Computed values

wurtzite AlN(0001) thin-film capacitor with its top and bottom Nb(110) electrodes shorted together, tFE = 8 cation layers, Nb (bcc) strained to the FE, abrupt interfaces, single domain by r2SCAN+rVV10 (remark: not checked against measurements) → lowest eigenvalue of the in-plane strain tensor of the electrode matched to the film (tension positive) -3.7 %, principal strain ε_max of the electrode constrained to the film lattice (negative if compressive) 0.1 %
amorphous HfO2 surface with an OH density of 6.7 nm⁻², reaction C3H9OSi* + H* → C3H10OSi at a full inhibitor layer of hexamethyldisilazane (bound by SiMe3(NHSiMe3) + H* → SiC3H9* + SiC3H11N; 2.5 per nm²), 1.19 nm² supercell by ωB97M-V//r2SCAN+rVV10 (remark: r2SCAN+rVV10 missed its lab check on layers' densities and losses; one patch of a glass that a learned potential made) → activation barrier 0.88 eV, ΔE_rxn to the adsorbed products 0.82 eV, reaction energy after desorption of the gaseous product 2.36 eV, product desorption energy 1.54 eV
one arsenic atom replacing titanium at a lattice site 4.2 Å below the terminating aluminum layer of the gamma-phase TiAl (110) surface, 4-atom cell indexing by BEEF-vdW on rescaled rev-vdW-DF2 geometries (remark: the same calculation in rev-vdW-DF2 missed its lab check on pure metals) → ΔE for host + AsH3(g) → host with As in place of one Ti + 3/2 H2(g) + Ti(s) -0.48 eV
the reaction 11/2 AlH3(N(CH3)3)(g) + TaCl5(g) → Al3Ta(s) + 5/2 AlHCl2(g) + 11/2 N(CH3)3(g) + 7 H2(g) by rev-vdW-DF2 (remark: this method missed its lab check, putting depositions too far uphill) → electronic energy of reaction -1.36 eV, free energy change of the reaction at 200 °C, 1 bar of each gas -6.82 eV, free energy change of the reaction at 300 °C, 1 bar of each gas -7.86 eV, free energy change of the reaction at 400 °C, 1 bar of each gas -8.92 eV
non-polar orthorhombic (Pbcn) Hf0.5Zr0.5O2 with Sc on 6.25% of the cation sites and compensating vacancies on 1.56% of the O sites, stress-free, one quasi-random Hf15Zr15Sc2O63 cell by r2SCAN+rVV10 (remark: not checked against measurements) → shortest lattice parameter of the pseudocubic cell 4.970 Å, second-longest pseudocubic lattice parameter 5.198 Å, long-axis lattice parameter of the pseudocubic cell 5.646 Å
gas-phase reaction Zn(OEt)2 + HF → ZnF(OEt) + EtOH by transition-state theory on r2SCAN-D4//PBE0-D3(BJ) (remark: not checked against measurements; the saddle lies below the separated products; the reactants first form a complex; the barrier from the reactants' complex may be much higher; at the collision or kT/h limit) → base-10 logarithm of the per-molecule reaction rate in s⁻¹ at 300 °C and p(co-reactant) = 100 Pa 6.9
trisilylamine adsorbed on bare β-Ga2O3(010), coverage 0.73 per nm², intact by ωB97M-V//r2SCAN+rVV10 (remark: not checked against measurements; the surface is metastable, as it has a lower form; at best metastable, as a reacted form is lower in r2SCAN+rVV10) → adsorbate binding energy Eb (more negative = stronger binding) -2.00 eV
Al-terminated θ-CuAl2(110) under a thin melt-quenched TaN layer, layer of 44 atoms per nm², mean of 2 samples, cut with its top layer 1.35 Å above the next (Al) layer, termination variant 1, 163 Å² surface cell by LAK + Boltzmann transport (remark: the same calculation in r2SCAN missed its lab check on pure metals; a learned potential made the layer) → 1 − p, with p the Fuchs specularity parameter (0 for specular reflection) 0.821, current-direction-averaged slope of film resistivity versus inverse thickness per surface, thick-film limit 11.04 μΩ cm nm, (ρ − ρ_bulk)·d per surface of a thick film, current parallel to [001] 10.31 μΩ cm nm, (ρ − ρ_bulk)·d per surface of a thick film, current parallel to [1-10] 11.76 μΩ cm nm
N + Pd system (two neutral atoms in free space), lowest state identified, spin-unrestricted SCF by scalar-relativistic LDA (remark: unlike r2SCAN's) → N↑ − N↓ at 1.1 Å separation 1, N↑ − N↓ at 1.2 Å separation 1
an extra Mo atom in amorphous SiOₓ with x = 1.5, charge +2, Fermi level at mid-gap, mean over cells' lowest sites by HSE06 on r2SCAN geometries (remark: not checked against measurements; the glass is a bond-switching model; the glass settled further in some cells) → incorporation energy relative to an isolated Mo atom 0.73 eV
amorphous In-Ga-O with In:Ga = 1:2, Ga atom (bonded to 4 O; 3.31 Å from the defect) at an O vacancy (charge 0; the missing O was bonded to 4 Ga; nearest metals Ga at 1.8 Å, Ga at 2.1 Å, Ga at 2.3 Å, Ga at 2.3 Å and Ga at 3.2 Å) by r²SCAN (remark: such values missed their lab check; a learned potential made the glass) → ⁷¹Ga C_Q -7.8 MHz, η (EFG) 0.86
free pair of neutral krypton atoms, lowest state found, referenced to the free atoms by scalar-relativistic PBE0 (remark: the same calculation in r2SCAN missed its lab check on noble gases' repulsion below 80 eV) → pair interaction energy at an interatomic distance of 2.2 Å 4.559 eV, pair interaction energy at an interatomic distance of 2.4 Å 2.429 eV, pair interaction energy at an interatomic distance of 2.6 Å 1.267 eV, pair interaction energy at an interatomic distance of 2.8 Å 0.645 eV, pair interaction energy at an interatomic distance of 3 Å 0.319 eV, pair interaction energy at an interatomic distance of 3.25 Å 0.125 eV
reduced-density amorphous InGaZnO4 (ρ = 5.24 g cm⁻³), O atom (bonded to 2 In, 1 Ga and 1 Zn; 2.84 Å from the defect) at an O vacancy (charge 0; the missing O was bonded to 2 Ga and 1 Zn; nearest metals Zn at 1.5 Å, Ga at 1.5 Å, Ga at 2.6 Å, In at 3.3 Å and In at 3.8 Å) by LAK on r2SCAN geometries (remark: such values missed their lab check; a learned potential made the glass; includes a lasting rearrangement of the glass) → ¹⁷O C_Q -1.79 MHz
an O vacancy in amorphous In-Ga-Zn oxide (In:Ga:Zn = 4:1:1), mean over samples by HSE06 (relaxed in HSE06) + transition-state theory with r2SCAN prefactors (remark: a learned potential made the glass; not checked against measurements) → log10 of the defect diffusivity in cm²/s, charge +2, 100 °C -19.3, log10 of the defect diffusivity in cm²/s, charge +2, 200 °C -15.4, log10 of the defect diffusivity in cm²/s, charge +2, 300 °C -13.0, log10 of the defect diffusivity in cm²/s, charge +2, 400 °C -11.3
Si28B6P4O75 glass (a borophosphosilicate with Si, B and P in the atomic proportions 14:3:2), reaction P=O + HF → P(F)-OH of one molecule with one P=O bond, at one 1.45 Å double bond between the attacked P (bonded to 4 O) and O (bonded to 1 P), selected for its low transition state by rev-vdW-DF2 on r2SCAN+rVV10 geometries (remark: barely checked against measurements; the glass is a bond-switching model; other bonds change too; probably about 0.2 eV too low, to judge by coupled cluster on molecules; the highest of 2 saddles; a higher saddle may lie on the way) → E(TS) − E(free molecule) − E(empty glass) 0.12 eV, Ea (from the molecule's lowest state next to the bond) 0.66 eV
initially bare Ir(111), after adsorbing 11.8 S per nm², reaction 1/2 S2(g) → S(surface), 0.76 nm² cell by RPBE//r2SCAN+rVV10 (remark: r2SCAN+rVV10 missed its lab check; a rebuilt layer, which a real surface needn't reach) → ΔEr averaged over coverage from 0 to this value -1.22 eV, average reaction energy from 7.9 per nm² to this coverage -0.02 eV
dissociative (e,2e) reaction of gas-phase TeO2(OH) leading to neutral TeO(OH) and the O⁺ ion by CCSD(T)//ωB97X-D3(BJ) (remark: not checked against measurements) → thermodynamic threshold energy at 0 K 16.04 eV
Hf(NMe2)4 adsorbed on bare AlN(10-10), coverage 0.59 per nm², intact by rev-vdW-DF2//r2SCAN+rVV10 (remark: not checked against measurements; partly dissociated, with a bond stretched by over 18%) → adsorbate binding energy Eb (more negative = stronger binding) -5.17 eV
dissociation of adsorbed Mo(cyclo[C(CHCH3)CHCHCHCHCH]) into Mo* and cyclo[C(CHCH3)CHCHCHCHCH]* on Mo(321) by r2SCAN+rVV10//rev-vdW-DF2 (remark: the same calculation in rev-vdW-DF2 missed its lab check; no saddle, as the path falls straight to the products) → peak energy of the proposed reaction pathway with respect to the adsorbed reactant 0.20 eV
bare TiN(100), reaction EtOH → C2H5O* + H* (by C-H scission, on the surface's metal atoms; EtOH = ethanol), 1.16 nm² cell by r2SCAN+rVV10 (remark: this method missed its lab check on barriers) → ΔE‡ (from the adsorbed state) 1.76 eV, apparent activation energy relative to the separated reactants 0.86 eV
monoclinic ZrO2 (P21/c), Cu on Zr's site, charge +1, spin 1, about C1 symmetry, nucleus: O with 3 Zr at 2.04 to 2.19 Å, 2.85 Å from the atom with the most spin by HSE06 (remark: a lower, rearranged state exists) → ¹⁷O A_iso -2.29 MHz, ¹⁷O anisotropic HFCC A_aniso (A∥ = A_iso + 2A_aniso) -2.26 MHz, nuclear quadrupole coupling constant of ¹⁷O 1.52 MHz, quadrupole asymmetry parameter 0.77, net spin within the atom's Voronoi cell 0.024 electrons, atomic s spin population ρs (PAW sphere) 0.001 electrons
amorphous Al2O3 network, reaction Al-O + H2 → Al-H + H-O of one molecule with one Al-O bond, avg. over 3 typical bond sites by rev-vdW-DF2 on r2SCAN+rVV10 geometries (remark: the same calculation in r2SCAN+rVV10 missed its lab check on reaction energies; a learned potential made the glass; the search is unsure in glasses with a metal; many such bonds gave no path; at some sites the attacked bond doesn't fully break) → ΔrE relative to the infinitely separated molecule and glass, negative if exoergic 1.85 eV
gaseous RhH2F⁻, anion of: fluorodihydridorhodium by ωB97M-V//ωB97X-D3(BJ) → ground-state multiplicity 2
perovskite SrTiO3 with 1 Mg substituting for Ti and 1 O vacancy per 4 formula units, min-energy config. found, stress = 0, SG Pm, axes apc ≤ bpc ≤ cpc by LDA (remark: not checked against measurements) → unit cell parameter a 3.852 Å, cell length b 3.877 Å, length of lattice vector c 3.890 Å, V/Z 58.10 Å3, average bond angle at anions shared by neighboring octahedra 167.4 °, max. cell-angle deviation from 90° 0.3 °
gaseous MoOS2, name: oxodisulfidomolybdenum by B2GP-PLYP-D3(BJ)//ωB97X-D3(BJ) (remark: not checked against measurements; spin-contaminated) → vertical ionization potential 9.62 eV
F_O defect in a-In-Ga-Zn-O with a cation ratio of In:Ga:Zn = 1:1:4, on the site of a host O formerly bound to Zn (1.94 Å), Zn (1.99 Å), Zn (2.01 Å) and Zn (2.02 Å) by r²SCAN (remark: a learned potential made the glass; not checked against measurements; one site in one model; may include the glass's own relaxation; in a larger cell the conduction band may take its electrons) → E_CBM - E(1+/1−) -0.88 eV
an O vacancy with added N near the interface of amorphous HfO2 on amorphous InGa3Zn2O8, 0.7 Å into the amorphous InGa3Zn2O8 from interface 1 by HISS (remark: one site in one model; the glass itself may hold the carrier; includes a wider rearrangement of the stack; the same calculation in HSE06 missed its lab check) → (+3/+2) charge transition level above the VBM of amorphous InGa3Zn2O8 2.91 eV, (+2/+1) charge transition level above the VBM of amorphous InGa3Zn2O8 3.35 eV, (+1/-1) charge transition level above the VBM of amorphous InGa3Zn2O8 3.28 eV
β-Si3N4(0001) with 6.0 OH and 6.0 NH per nm², bis(ethylcyclopentadienyl)ruthenium adsorbed on a full inhibitor layer of (dimethylamino)trimethylsilane (bound by SiMe3(NMe2) + H* → SiC3H9* + C2H7N; 2.0 per nm²), 1.50 nm² cell, gas at 10 Pa by transition-state theory on optB88-vdW//r2SCAN+rVV10 (remark: not checked against measurements; the slab has a lower form; with estimated vibrations) → base-10 logarithm of the equilibrium fractional coverage of the intact adsorbate at 250 °C, without reactions -7.0
the gas-phase reaction MoH2Cp2 + Si(OH)(OSiH3)3 → MoHCp2(OH) + SiH(OSiH3)3, second reactant: a molecular model of a lone silanol; surface modeled: silica by ωB97X-D3(BJ) → S(TS) − S(separated reactants) at 298 K and 1 bar on the singlet spin surface -226.7 J/(mol K), ΔE_ZPE (singlet TS minus separated reactants) 8.4 kJ/mol
dissociation of BOC(CH3)(CHC(CH3)(O))* into acac* and B* on Ni(111), acac: acetylacetonate by RPBE//rev-vdW-DF2 → activation barrier relative to the adsorbed reactant 1.78 eV
gaseous Mo(O)H, name: hydridooxomolybdenum by ωB97M-V//ωB97X-D3(BJ) → cation energy change on optimisation from the neutral molecule's geometry -0.18 eV
gas-phase reaction Si(OCH3)3(CH2CH2CH3) + Si(CH3)(OSiH3)3 → Si(CH3)(OCH3)2(CH2CH2CH3) + Si(OCH3)(OSiH3)3, second reactant: a molecular model of a methyl; surface modeled: a low-k organosilicate by ωB97M-V//ωB97X-D3(BJ) → Eckart tunnelling correction κ for the highest-energy TS at 100 °C 1, Eckart tunnelling correction κ for the highest-energy TS at 200 °C 1, Eckart tunnelling correction κ for the highest-energy TS at 300 °C 1, Eckart tunnelling correction κ for the highest-energy TS at 400 °C 1